DFT results

PBE+D3(BJ) run on Sr3SiSe [P3m1] finished: electron effective mass = 0.19 m_e
PBE run on Nb6Mn3Ni3C2 [Imm2] finished: largest spin moment on one atom = 0.750 μB
PET-OMat-S (machine-learned potential) run on Ge3Si3N8 [C2], -3% uniaxial strain along [001] finished: energy relative to the unstrained cell = 6.055 meV/atom, uniaxial stress, positive in tension = -5.997 GPa
PBEsol run on CuPt-ordered InGaSb₂ [R3m], pressurized to 8 GPa (remark: without LO-TO splitting) finished: highest zone-center phonon = 241 cm-1
rev-vdW-DF2 run on SbB₂N₃ [C2/m] finished: formation energy = -0.43 eV/atom
MACE-MPA-0 (machine-learned potential) run on CaPb₃ [Pm3̄m] finished: shear modulus (Hill average) = 14.91 GPa, Young's modulus (Hill average) = 39.25 GPa, elastic constant C11 = 50.20 GPa, elastic constant C12 = 28.33 GPa, elastic constant C44 = 18.34 GPa, Poisson's ratio (Hill average) = 0.316
optB86b-vdW run on Ru, under biaxial strain of +0.75% in the (0001) plane finished: density of states within about 0.2 eV of the Fermi level = 0.796 states/eV per atom, mean Fermi velocity = 6.788 10⁵ m/s, energy relative to the unstrained cell = 3.095 meV/atom, mean in-plane stress, positive in tension = 4.894 GPa
SevenNet-l3i5+D3(BJ) (machine-learned potential) run on Sc₄YN₅ [R3̄m] finished: bulk modulus = 192 GPa
PBEsol run on PbSrTi2O6 [P4/mmm] finished: density = 6.750 g/cm³, mean distance to the nearest neighbour = 2.116 Å, lattice constant a = 5.530 Å, lattice constant c = 3.914 Å, mean distance from the Pb site to its 12 nearest neighbours = 2.776 Å
PBE+D3(BJ) run on GeSSe [P3m1] finished: volume = 20.8 Å³/atom
r2SCAN run on Cu₃Ag₃Sn₂ [P4mm], under biaxial strain of -3% in the (001) plane finished: volume = 16.6 Å³/atom
WC run on SnSi₄C₂Ge₃ [Cm], [001] axis strained uniaxially by -2% finished: calculated band gap = 0.00 eV
optB88-vdW run on WC-type NbN finished: density of states at the Fermi level = 0.112 states/eV per atom
PBE run on Cs2LiAsI6 [P4/mmm] finished: volume = 43.2 Å³/atom
r²SCAN+D3(BJ)-ATM run on KLiAu₂S₂ [Amm2], under biaxial strain of -0.8% in the (001) plane finished: lowest optical phonon at the zone centre (negative if imaginary) = -142.4 cm⁻¹
MACE-MPA-0 (machine-learned potential) run on Mg2SiGeO6 [R3] finished: formation energy = -2.57 eV/atom